| formula | case | method | remark | result |
|---|---|---|---|---|
| Ba4Ti3O10 in the Ruddlesden-Popper structure | stress-free, space group Fmm2, the ideal Ruddlesden-Popper cell's axes a ≤ b | PBEsol on r²SCAN+rVV10 geometries | not checked against measurements | avg. Ba Born effective charge (BEC, aa component) 2.75 e; average Born dynamical charge of Ba along b 2.75 e; average c-axis Born charge of barium 2.83 e; avg. Ti Born effective charge (BEC, aa component) 6.17 e; average Born dynamical charge of Ti along b 6.17 e; average c-axis Born charge of titanium 5.89 e |
| BaTiO3-based perovskite alloy with 4 Ca on the Ba sublattice and 4 Hf on the Ti sublattice per 8 formula units | SG P1, 1 SQS cell, unstressed, pc axes a ≤ b ≤ c | PBEsol on r²SCAN+rVV10 geometries | not checked against measurements | avg. Ba Born effective charge (BEC, aa component) 2.70 e; average Born dynamical charge of Ba along b 2.72 e; average c-axis Born charge of barium 2.84 e; avg. Ca Born effective charge (BEC, aa component) 2.57 e; average Born dynamical charge of Ca along b 2.59 e; average c-axis Born charge of calcium 2.49 e |
| BaTiO3-based perovskite alloy with 4 La on the Ba sublattice and 4 Sc on the Ti sublattice per 8 formula units | one SQS realization, cell and ions fully relaxed at 0 GPa, Cc, axes apc ≤ bpc ≤ cpc | PBEsol on r²SCAN+rVV10 geometries | not checked against measurements | avg. Ba Born effective charge (BEC, aa component) 2.81 e; average Born dynamical charge of Ba along b 2.81 e; average c-axis Born charge of barium 2.80 e; avg. La Born effective charge (BEC, aa component) 4.15 e; average Born dynamical charge of La along b 4.15 e; average c-axis Born charge of lanthanum 4.41 e |